First-principles data

compound  space group  system  method  result
infinite-layer LaNiO2  -  -1% biaxial strain parallel to (100)  r2SCAN meta-GGA  D(E) averaged from about 0.2 eV below to about 0.2 eV above EF 0.125 states/eV per atom; spin polarisation in the vicinity of the Fermi level 57.76 %; largest single-site spin moment (m_max) 0.919 μB
Ru5Pt  P-6m2  -  MACE-MPA-0 (machine-learned potential)  formation energy from the elements 0.03 eV per atom